A C atom (in C3H9Si; bonded to 3 H and Si; one of 3 alike) of reacted SiHMe3 (split into C3H9Si (on O) and H (on Si)) on dried amorphous SiO2, with strained, exposed Si and 1.4 free OH per nm² (coverage 0.69 per nm²) was studied in r2SCAN+rVV10 (remark: one small patch, and a learned potential made the glass; the surface is metastable, as it has a lower form; other products may be lower), where its shortest bond length C-H equals 1.09 Å, its longest bond length C-H equals 1.10 Å, its bond length C-Si equals 1.86 Å and its height above the adsorbate-free surface's top heavy atom equals -0.1 Å.
A C atom (in C3H8N; bonded to 3 H and N) of the adsorbed product of the step Hf(NEtMe)4 → Hf(NEtMe)3* + NEtMe* on clean m-HfO2(-111) (0.76 nm⁻² coverage) was studied in r2SCAN+rVV10 (remark: the product may have lower forms), where its shortest bond length C-H equals 1.09 Å, its longest bond length C-H equals 1.10 Å, its bond length C-N equals 1.45 Å and its height above the adsorbate-free surface's top heavy atom equals 2.0 Å.
Within r2SCAN+rVV10, a C atom (bonded to 3 H and C; one of 3 alike) of intact adsorbed (2,4-dimethylpentadienyl)(ethylcyclopentadienyl)ruthenium on (2×2)-O/Ru(0001) (0.25 ML, hcp hollow) (0.99 nm⁻² coverage) is found to have a shortest bond length C-H of 1.09 Å, a longest bond length C-H of 1.10 Å, a bond length C-C of 1.50 Å and a height above the adsorbate-free surface's top heavy atom of 2.4 Å.
Within r2SCAN+rVV10, a C atom (bonded to 3 H and C; one of 3 alike) of intact adsorbed InEt3 on amorphous InGaZnO4 with 6.9 OH per nm² (coverage 0.86 per nm²) (remark: one small patch, and a learned potential made the glass; the surface is metastable, as it has a lower form) is found to have a shortest bond length C-H of 1.09 Å, a longest bond length C-H of 1.10 Å, a bond length C-C of 1.53 Å and a height above the adsorbate-free surface's top heavy atom of 0.9 Å.
A C atom (in CH2O; bonded to 2 H and O, and to 2 Mo of the surface) of the adsorbed product of the step OMe* → H2C=O* + H* (earlier: OMe is adsorbed alone) on bare Mo(110) (coverage 0.89 per nm²) was studied in r2SCAN+rVV10 (remark: the product may have lower forms), where its shortest bond length C-H equals 1.10 Å, its longest bond length C-H equals 1.14 Å, its bond length C-O equals 1.43 Å, its shortest bond length C-Mo (to the surface) equals 2.27 Å, its longest bond length C-Mo (to the surface) equals 2.44 Å and its height above the adsorbate-free surface's top heavy atom equals 1.7 Å.
A C atom (bonded to 3 H and Al) of intact adsorbed AlMeCl2 on hydroxylated alpha-phase Al2O3 (0001) with 15.3 × 10¹⁴ bridging OH groups per cm² (0.73 nm⁻² coverage) was studied in r2SCAN+rVV10, where its shortest bond length C-H equals 1.09 Å, its longest bond length C-H equals 1.10 Å, its bond length C-Al equals 1.95 Å and its height above the adsorbate-free surface's top heavy atom equals 2.8 Å.